DFT results

a single Ru adatom on Mo(110) with Ga in a quarter of its top layer by transition-state theory on r²SCAN+rVV10 (remark: not checked against measurements; the added element's arrangement is assumed; the prefactor is assumed, and may be tenfold off) => rate per path of exchange with a surface atom (25 °C) 0.0013 s⁻¹, rate per path of exchange with a surface atom (100 °C) 1.3 s⁻¹, rate per path of exchange with a surface atom (250 °C) 3800 s⁻¹, rate per path of exchange with a surface atom (400 °C) 320000 s⁻¹
a single Cu adatom on Cu(100) with Si in a quarter of its top layer by transition-state theory on r²SCAN+rVV10 (remark: not checked against measurements; the added element's arrangement is assumed; the prefactor is assumed, and may be tenfold off) => rate per path of exchange with a surface atom (25 °C) 3.1e+07 s⁻¹, rate per path of exchange with a surface atom (100 °C) 3.3e+08 s⁻¹, rate per path of exchange with a surface atom (250 °C) 5.1e+09 s⁻¹, rate per path of exchange with a surface atom (400 °C) 2.3e+10 s⁻¹
single Ir adatom on fcc Co(100) by transition-state theory on RPBE (remark: the same calculation in r2SCAN+rVV10 missed its lab check on barriers; probably depends on the cell's size; the prefactor is assumed, and may be tenfold off) => rate per path of exchange with a surface atom (25 °C) 6.6e-06 s⁻¹, rate per path of exchange with a surface atom (100 °C) 0.022 s⁻¹, rate per path of exchange with a surface atom (250 °C) 230 s⁻¹, rate per path of exchange with a surface atom (400 °C) 38000 s⁻¹
Ir/Ir(100), single adatom by transition-state theory on r²SCAN+rVV10 (remark: this method missed its lab check on barriers; the prefactor is assumed, and may be tenfold off) => rate per path of exchange with a surface atom (25 °C) 190 s⁻¹, rate per path of exchange with a surface atom (100 °C) 20000 s⁻¹, rate per path of exchange with a surface atom (250 °C) 3.9e+06 s⁻¹, rate per path of exchange with a surface atom (400 °C) 7.3e+07 s⁻¹
Ru monomer on W(110) with a quarter of the first-layer atoms replaced by In by transition-state theory on PBEsol with r²SCAN+rVV10's prefactor (remark: not checked against measurements; the added element's arrangement is assumed; the prefactor is assumed, and may be tenfold off) => rate per path of exchange with a surface atom (25 °C) 1.1e-23 s⁻¹, rate per path of exchange with a surface atom (100 °C) 1.4e-16 s⁻¹, rate per path of exchange with a surface atom (250 °C) 1.8e-08 s⁻¹, rate per path of exchange with a surface atom (400 °C) 0.00055 s⁻¹
a single Mo adatom on Ru(0001) with Au in a quarter of its top layer by transition-state theory on r²SCAN+rVV10 (remark: not checked against measurements; the slab's magnetism may be an artefact; the added element's arrangement is assumed; the prefactor is assumed, and may be tenfold off) => rate per path of exchange with a surface atom (25 °C) 2.1e-24 s⁻¹, rate per path of exchange with a surface atom (100 °C) 4.4e-17 s⁻¹, rate per path of exchange with a surface atom (250 °C) 9.5e-09 s⁻¹, rate per path of exchange with a surface atom (400 °C) 0.00040 s⁻¹
Co monomer on a monolayer of Mo strained pseudomorphically to Ta(110) by transition-state theory on RPBE with r²SCAN+rVV10's prefactor (remark: not checked against measurements; the added element's arrangement is assumed; the prefactor is assumed, and may be tenfold off) => rate per path of exchange with a surface atom (25 °C) 0.13 s⁻¹, rate per path of exchange with a surface atom (100 °C) 57 s⁻¹, rate per path of exchange with a surface atom (250 °C) 57000 s⁻¹, rate per path of exchange with a surface atom (400 °C) 2.6e+06 s⁻¹